{"formula": "Sr2OTe", "sg": "I-42d", "xc": "r²SCAN", "density [g/cm³]": 4.60, "cohesive energy [eV/atom]": 4.52}
{"formula": "B2 strontium monoxide", "xc": "the RPA on two polymorphs", "correction by the RPA to the energy above the start [meV per atom]": 0.0, "energy above the start by the RPA [meV per atom]": 0.0}
{"formula": "Ba3Cr2MnRu3H18", "sg": "Cc", "xc": "r²SCAN", "lead of the best altermagnetic order over the best other [meV per magnetic atom]": -13.2}
{"formula": "Fr2TlSb", "sg": "Fm-3m", "xc": "r²SCAN", "formation energy [eV per atom]": -0.15}